Simulation summary

r2SCAN gives an In atom (bonded to 5 O; 3.87 Å from the defect) at interstitial H (charge +1; as a hydroxyl; nearest metals In at 2.6 Å, Zn at 2.7 Å, Zn at 2.7 Å, Zn at 2.7 Å and Ga at 3.3 Å) in InGaZnO$_4$ (amorphous, low density, 5.24 g/cm³) (remark: not checked against measurements; a learned potential made the glass; without the cell's charged background, about 0.2 eV higher per unit of positive charge; with the core hole its sign may differ) an initial-state In 1s binding-energy shift (relative to its element's mean in the defect-free film) of 0.31 eV and an initial-state In 1s binding-energy shift (relative to the same atom without the defect) of 0.09 eV. transition-state theory on rev-vdW-DF2//r²SCAN+rVV10 gives the reaction Ge (adatom) + Ga (top layer) → Ge (top layer) + Ga (adatom) (an adatom's exchange into the top layer) on clean GaN(10-10) (1.32 nm² cell) (remark: not checked against measurements) a log10 of the rate constant of crossing the barrier in s⁻¹ (700 °C) of 7.1, a log10 of the rate constant of crossing the barrier in s⁻¹ (900 °C) of 8.1 and a log10 of the rate constant of crossing the barrier in s⁻¹ (1100 °C) of 8.7. HSE06-D3(BJ)//r²SCAN+rVV10 gives the reaction Cu* + Cl* + Hacac(g) → Cu(acac)* + HCl(g) at a top Cu atom (originally bonded to 4 Cl) on (001) CuCl$_2$ (surface unit cell of 1.67 nm²) (remark: not checked against measurements; a lower magnetic state may exist) a reaction energy of the ligand's uptake of 1.26 eV. r2SCAN predicts that an O atom (bonded to 2 In and 1 Ga; 3.40 Å from the defect) at interstitial H (charge -1; as H on metal; nearest metals In at 1.7 Å, In at 3.1 Å, In at 3.2 Å, Ga at 3.4 Å and Ga at 3.5 Å) in amorphous oxide with a metal composition of In:Ga:Zn = 2:2:1 (remark: such values missed their lab check; a learned potential made the glass; usually not the lowest form at this charge; includes a lasting rearrangement of the glass) has a quadrupole coupling C_Q of ¹⁷O of 5.98 MHz and a field-gradient asymmetry η of 0.35. PBE0-D3(BJ)//ωB97X-D3(BJ) predicts that the gas-phase dissociative ionization e⁻ + InCl2(Me-amd) → InCl(Me-amd)⁺ + Cl + 2 e⁻ (Me-amd: N,N'-dimethylacetamidinato) (remark: not checked against measurements) has a thermochemical threshold energy at 0 K of 10.36 eV. RPBE ΔSCF on r²SCAN+rVV10 geometries gives an F atom (bonded to 3 Mo of the surface; one of 3 alike) of reacted NF3 (split into N (on Mo) and 3 × F (on Mo)) on bare Mo(110) (coverage 0.89 per nm²) (remark: its lab check passed, but had no case like this; other products may be lower) a core-level F 1s binding energy (from the Fermi level, calibrated to one measured line) of 684.68 eV. PBEsol (partly with r²SCAN force constants) + T-matrix and Boltzmann transport predicts that Bi on As's site in zinc-blende GaAs in F-43m (neutral, 1e20 defects/cm³) (remark: the same calculation in r2SCAN missed its lab check) has a mean phonon-defect scattering rate from the mass change alone (0.5 THz) of 0.055 ns⁻¹, a mean phonon-defect scattering rate from the mass change alone (1 THz) of 1.6 ns⁻¹, a mean phonon-defect scattering rate from the mass change alone (1.5 THz) of 37 ns⁻¹, a mean phonon-defect scattering rate from the mass change alone (2 THz) of 38 ns⁻¹, a mean phonon-defect scattering rate from the mass change alone (3 THz) of 18 ns⁻¹ and a mean phonon-defect scattering rate from the mass change alone (4 THz) of 28 ns⁻¹. HSE06-D3(BJ)//r²SCAN+rVV10 predicts that the reaction N-H* + MoOCl4 → N-MoOCl3* + HCl on AlN(0001) with θ(NH$_2$) = 0.75 and θ(NH$_3$) = 0.25 per top-layer Al atom (1.00 nm² surface unit cell) (remark: not checked against measurements; other bonds change too; the adsorbed by-product has given its proton to another atom; the polar slab has an unscreened field) has a reaction energy (from the separated reactants to the adsorbed products) of -1.63 eV and a desorption energy of the gaseous product of 0.57 eV. harmonic transition-state theory on rev-vdW-DF2 predicts that the reaction AlF* + H* → Al* + HF* on Al/Rh-terminated RhAl(110) (remark: this method missed its lab check on barriers; no saddle was found on the path) has a log10 of the forward rate constant in s⁻¹ (200 °C, per site at unit coverages) of -13.0, a log10 of the forward rate constant in s⁻¹ (300 °C, per site at unit coverages) of -8.1 and a log10 of the forward rate constant in s⁻¹ (400 °C, per site at unit coverages) of -4.6. PBEsol gives indium phosphide (InP) in F$\bar{4}$3m (uniaxial deformation normal to the (110) planes, Poisson effect suppressed) a true tensile stress (at 18% tensile strain) of 12.5 GPa, a true tensile stress (at 21% tensile strain) of 13.1 GPa, a true tensile stress (at 24% tensile strain) of 13.4 GPa, a true tensile stress (at 27% tensile strain) of 13.3 GPa, a true tensile stress (at 30% tensile strain) of 13.1 GPa and a true tensile stress (at 33% tensile strain) of 12.7 GPa. r2SCAN gives W guest atoms at the symmetric (20$\bar{2}$1)[1$\bar{2}$10] tilt boundary of hcp Ru (occupying Ru lattice sites, 1.39 solutes per nm²) a shortest W-Ru distance of 2.68 Å, a Bader charge of the W solute of 0.89 e and an expansion normal to the boundary, relative to the clean one of 0.02 Å. CCSD(T)//PBE0-D3(BJ) predicts that the gas-phase reaction Ru(EtCp)2 + H2O → Ru(EtCp)(OH) + EtCpH (remark: not checked against measurements; the saddle lies below the separated products; the barrier from the reactants' complex may be much higher) has an activation enthalpy at 298 K (one step, from separated reactants) of 212.2 kJ/mol. PBE0-D3(BJ)//ωB97X-D3(BJ) gives the gas-phase dissociative ionization e⁻ + Y(iPr-fmd) → Y + iPr-fmd⁺ (rearranged) + 2 e⁻ (iPr-fmd: N,N'-diisopropylformamidinato) (remark: not checked against measurements; an atom's spin-orbit lowering may be too small) a thermochemical threshold energy at 0 K of 10.19 eV. r²SCAN+rVV10 predicts that Be-substituted polar orthorhombic HfO$_2$ with Be on 3.12% of cation sites and 1.56% of the O sites vacant to compensate it (zero external stress, random alloy modelled by one Hf$_{31}$BeO$_{63}$ SQS) (remark: not checked against measurements) has a Hill bulk modulus of 212 GPa and a Hill shear modulus of 112 GPa. r²SCAN+rVV10 predicts that BaTiO$_3$ (perovskite, 8 f.u. cell, 4 Zr in place of Ti) (one quasi-random cell, stress-free, space group Cc) (remark: not checked against measurements) has a largest displacement of O from its ideal site of 0.10 Å. r2SCAN gives Cu interstitial in a-MgAl$_2$O$_4$ (q = +1 e, averaged over the simulation cells) (remark: a learned potential made the glass) a Bader charge of Cu (at the start of migration) of 0.63 e, a net spin moment (at the start of migration) of 0 μB, a distance from Cu to its nearest atom (at the start of migration) of 1.90 Å and a strain energy of the glass (at the start of migration) of 0.68 eV. LAK + Landauer transport predicts that Mg-decorated Σ5 (310)[001] symmetric tilt GB in face-centred cubic Cu (occupying Cu lattice sites, 2.47 solutes per nm²) (remark: the same calculation in r2SCAN missed its lab check on pure metals' clean boundaries; may not be converged) has a specific resistance added to the clean boundary's of -0.005 fΩ m², a specific resistance of 0.152 fΩ m², a mean electron reflection probability of 14.8 % and a Landauer conductance per area of 0.9720 ×10¹⁵ S/m². ωB97M-V//ωB97X-D3(BJ) predicts that the gas-phase dissociative electron attachment e⁻ + SO2Br → SOBr + O⁻ (remark: not checked against measurements) has a thermochemical threshold energy at 0 K of 2.22 eV. DD-r²SCAN predicts that a N–Li defect pair (N$_{O}$–Li$_{i}$) in monoclinic hafnium oxide in P2$_1$/c (most favourable atomic arrangement for each defect charge) (remark: the pair may not be bound; the supercell may bias an open shell's anisotropy; not checked against measurements) has a lowest principal value of the elastic dipole (positive if it expands the crystal) (charge +3, Fermi level at the valence band top) of 2.1 eV, a middle principal value of the elastic dipole (positive if it expands the crystal) (charge +3, Fermi level at the valence band top) of 7.2 eV and a highest principal value of the elastic dipole (positive if it expands the crystal) (charge +3, Fermi level at the valence band top) of 12.5 eV. HSE06 predicts that rhodium (Rh) (r2SCAN-optimized geometry) has a ballistic conductance per area (across the (001) plane) of 2.12 ×10¹⁵ S/m², a ballistic conductance per area (across the (110) plane) of 2.09 ×10¹⁵ S/m² and a ballistic conductance per area (across the (111) plane) of 1.97 ×10¹⁵ S/m². HSE06 on r²SCAN+rVV10 geometries predicts that the 180° domain wall on (21-30) in wurtzite SiC (an IDB* with a kink every 2½ cells, whose step moves those kinks, at +4% biaxial strain across the polar axis) (remark: not checked against measurements) has a wall energy of 438.2 mJ/m² and a barrier for the whole wall to move one step of 335.1 mJ/m². LDA predicts that antipolar Pbca HfO$_2$ co-doped with 3.12% Al on the cation sublattice and 1.56% F on the anion sublattice (zero external stress, random alloy modelled by one Hf$_{31}$AlO$_{63}$F SQS) (remark: not checked against measurements) has an energy relative to the polar Pca21 phase of -11.4 meV per formula unit. rev-vdW-DF2 gives the reaction Ta(CH3)2NCl2* → Ta(CH3)NCl2* + CH3* on N-terminated ε-TaN(10-11) a Ta-C distance in the transition state (breaking bond) of 3.37 Å, a magnitude of the transition state's imaginary frequency (rigid slab) of 68 cm-1, a net Bader charge on the adsorbate in the transition state of -1.41 e and a zero-point correction to the forward barrier of -0.05 eV. r2SCAN predicts that an Al–Si defect pair (Al$_{Zr}$–Si$_{Hf}$) in HZO (HfZrO$_4$) in Pc (polar orthorhombic phase, alternating Hf/Zr (001) layers, charge state -1) (remark: such values missed their lab check) has an initial-state O 1s binding-energy shift from the perfect crystal (one atom 1.4 Å from the defect's centre) of -0.74 eV, an initial-state O 1s binding-energy shift from the perfect crystal (one atom 1.6 Å from the defect's centre) of -0.35 eV, an initial-state O 1s binding-energy shift from the perfect crystal (one atom 2.2 Å from the defect's centre) of 0.08 eV, an initial-state O 1s binding-energy shift from the perfect crystal (one atom 2.4 Å from the defect's centre) of -0.34 eV, an initial-state O 1s binding-energy shift from the perfect crystal (one atom 2.5 Å from the defect's centre) of 0.00 eV and an initial-state O 1s binding-energy shift from the perfect crystal (one atom 2.6 Å from the defect's centre) of -0.58 eV.